Q: What does DFT-r2SCAN give for Y3CuGeSe7 (#173)?
A: The strongest IR peak position is 172 cm-1, the integrated intensity of the strongest infrared absorption band is 1371 km/mol, the ΣI_IR is 3237 km/mol and the maximum polar-mode LO frequency ω_LO is 303 cm-1.